First-principles data

Cu-[Al]-CHA zeolite with 0 Ge
functional: PBE-D4
binding of CO2: 40.4 kJ/mol
density: 1.60 g/cm³
largest sphere that passes: 3.2 Å